DFT results

* TaNb3Au2 (Amm2): HSE06 frequency of the lowest Γ-point optical mode (negative values denote imaginary frequencies) 72.00 cm^-1